Calculations on C₄H₁₂GaNO (space group P2₁/c) with r²SCAN+rVV10 yield a DOS effective mass md* of the conduction band of 0.81 m₀, a CB effective density of states at 300 K of 1.8e+19 cm^-3, an energy separation between the two lowest conduction bands of 0.63 eV, a valence band DOS mass of 26 m₀, a valence band effective density of states Nv at 300 K of 3.4e+21 cm^-3 and an energy offset between the first and second valence bands of 0.00 eV.

With r2SCAN, we obtain for BaIrCuGa (space group R3m) an ε1 at 633 nm of -3.2 and an ε″(633 nm) of 13.

With r2SCAN, we obtain for the barium zinc tin silicide BaZn₂SnSi (space group I4mm) an intraband plasma frequency of 3.58 eV, a root-mean-square Fermi velocity of 7.88 ×10⁵ m/s, a ρλ of 31.6 ×10⁻¹⁶ Ω m², a minimum plasma frequency of 2.77 eV, a largest principal value of ωp of 3.93 eV and a ρ × λ (best axis) of 27.3 ×10⁻¹⁶ Ω m².

With r²SCAN+rVV10 shifted to the HSE06 gap, we obtain for the mercury neptunium bromide HgNp₂Br₆ (space group P3̄1m) a refractive index extrapolated to infinite wavelength of 1.87, a high-frequency relative permittivity of 3.50, an index of refraction n for 589 nm light of 1.93, an optical birefringence (λ → ∞) of 0.041, a birefringence at a wavelength of 589 nm of 0.052 and a reciprocal dispersive power of 21.

Calculations on Sr4GaAl (space group P4/mmm) with r2SCAN yield a C_abs/V of a small sphere in water (400–700 nm) of 44 μm²/μm³ and a C_abs/V of a small sphere in water (700–1350 nm) of 7.3 μm²/μm³.

Calculations on the magnesium platinum telluride MgPtTe₂ (space group Immm) with r²SCAN+rVV10 yield a Pt 5d PDOS at EF (states/eV/Pt atom) of 0.068, a Te 5s PDOS at EF (states/eV/Te atom) of 0.001 and a Te 5p PDOS at EF (states/eV/Te atom) of 0.12.

With r²SCAN+rVV10, we obtain for the potassium copper gold bromide K₂CuAuBr₆ (space group I4/mmm) a calculated smallest direct gap of 0.29 eV and a calculated band gap including spin-orbit coupling of 0.23 eV.

Calculations on the thallium actinium plutonium selenide Tl₃Ac₂PuSe₆ (space group C2/m) with r²SCAN+rVV10 yield a nearest-neighbour bond length d(Pu–Se) of 2.95 Å, a nearest-neighbour bond length d(Ac–Se) of 3.10 Å and a nearest-neighbour bond length d(Tl–Se) of 3.30 Å.

Calculations on C₈H₁₃BaCoNO₁₀ (space group P1̄) with r²SCAN+U+rVV10 yield a DOS effective mass md* of the conduction band of 6.2 m₀, a CB effective density of states at 300 K of 3.9e+20 cm^-3, an energy separation to the next conduction band of the same spin of 0.06 eV, an energy separation to the opposite-spin conduction band minimum of 0.47 eV, an effective mass of holes of 7.3 m₀ and a valence band DOS mass of 3.3 m₀.

With r2SCAN, we obtain for Tl₂Cr₂GeS₆ (space group C2/m) a heat of formation of -0.73 eV/atom.

With r2SCAN, we obtain for Ti2NiC (space group Cmcm) a calculated band gap Eg of 0.00 eV.

With r2SCAN, we obtain for the strontium copper germanide SrCu₃Ge (space group P4/nmm) a V/N of 18.1 Å³/atom.

Calculations on Hf2ZnGe (space group P21/m) with r2SCAN yield a mean imaginary dielectric constant ε₂ due to interband transitions at wavelengths of 800 to 2500 nm of 21.

With r2SCAN, we obtain for LiLa₅Si₄ON₁₀ (space group P1) an elastic constant C11 of 279 GPa, an elastic constant C12 of 106 GPa, an elastic constant C13 of 102 GPa, an elastic constant C22 of 229 GPa, an elastic constant C23 of 80.4 GPa and an elastic constant C33 of 231 GPa.

Calculations on Ba₂ZnSbN (space group P2₁/m) with r²SCAN+rVV10 yield an occupation n_5p per Ba atom of 6.0, an occupied Ba 5p band centre relative to the VBM of -13.22 eV, an occupation n_3d per Zn atom of 9.9, an occupied Zn 3d band centre relative to the VBM of -7.14 eV, an occupation n_5s per Sb atom of 1.8 and an occupied Sb 5s band centre relative to the VBM of -8.95 eV.

With r2SCAN, we obtain for the cerium protactinium oxide Ce₂PaO₆ (space group P3̄m1) a Ce magnetic moment of 0.50 μB.